Compound & Symmetry & Functional & Result \\
\hline
C$_{7}$H$_{4}$Ag$_{3}$O$_{5}$P & P2$_{1}$/c, #14 & r2SCAN+rVV10 & average Bader volume of Ag 17.9 Å³; average Bader volume of H 5.5 Å³; average Bader volume of C 9.9 Å³; average Bader volume of P 3.4 Å³; average Bader volume of O 13.9 Å³ \\
Au1 Ga2 Sc8 & C2/m, #12 & r²SCAN & average Bader volume of Sc 16.1 Å³; average Bader volume of Au 40.5 Å³; average Bader volume of Ga 36.4 Å³ \\
Ba1 Cr2 Ni1 O8 & R$\bar{3}$, #148 & r2SCAN+U & average Bader volume of Ba 23.7 Å³; average Bader volume of Ni 8.6 Å³; average Bader volume of Cr 7.0 Å³; average Bader volume of O 14.0 Å³ \\
Ca3 Co1 Ga3 & C2/m, #12 & r²SCAN & average Bader volume of Ca 15.6 Å³; average Bader volume of Co 20.3 Å³; average Bader volume of Ga 31.7 Å³ \\
Sc2 Te3 & P$\bar{1}$, #2 & r2SCAN+rVV10 & average Bader volume of Sc 11.7 Å³; average Bader volume of Te 41.8 Å³ \\
Li3 Sc2 Se6 U1 & C2/m, #12 & r²SCAN & average Bader volume of Li 4.0 Å³; average Bader volume of Sc 11.0 Å³; average Bader volume of U 21.4 Å³; average Bader volume of Se 34.8 Å³ \\
Sr2Ni15Cu2 & R-3m & r²SCAN & average Bader volume of Sr 15.8 Å³; average Bader volume of Ni 12.7 Å³; average Bader volume of Cu 11.6 Å³ \\
Au1 Ti6 Zn1 & Pm$\bar{3}$, #200 & r²SCAN & average Bader volume of Ti 13.5 Å³; average Bader volume of Au 27.5 Å³; average Bader volume of Zn 22.0 Å³ \\
Rb1 S8 Sn4 & C2/m, #12 & r2SCAN+rVV10 & average Bader volume of Rb 28.9 Å³; average Bader volume of Sn 14.9 Å³; average Bader volume of S 30.2 Å³ \\
Fe1 Zn2 Zr3 & Cmmm, #65 & r²SCAN & average Bader volume of Zr 16.0 Å³; average Bader volume of Fe 19.6 Å³; average Bader volume of Zn 19.8 Å³ \\
O5 Sc1 Sr2 Tl1 & Ima2, #46 & r²SCAN & average Bader volume of Tl 20.7 Å³; average Bader volume of Sr 16.8 Å³; average Bader volume of Sc 8.1 Å³; average Bader volume of O 15.2 Å³ \\
As2 Sb1 & C2/m, #12 & r2SCAN+rVV10 & average Bader volume of Sb 31.8 Å³; average Bader volume of As 25.0 Å³ \\
Y2CuIn3 & P3m1 & r²SCAN & average Bader volume of Y 17.5 Å³; average Bader volume of Cu 21.0 Å³; average Bader volume of In 28.8 Å³ \\
Cu2 O2 S1 Se1 Y2 & P4mm, #99 & r²SCAN & average Bader volume of Y 13.3 Å³; average Bader volume of Cu 12.8 Å³; average Bader volume of O 12.5 Å³; average Bader volume of Se 26.6 Å³; average Bader volume of S 22.3 Å³ \\
Ca2 Mg1 Mo1 O6 & P2$_{1}$/c, #14 & r²SCAN & average Bader volume of Ca 11.4 Å³; average Bader volume of Mg 4.5 Å³; average Bader volume of Mo 8.2 Å³; average Bader volume of O 13.2 Å³ \\
Al1 Mn1 Os2 & Fm$\bar{3}$m, #225 & r²SCAN & average Bader volume of Os 19.9 Å³; average Bader volume of Mn 9.0 Å³; average Bader volume of Al 4.2 Å³ \\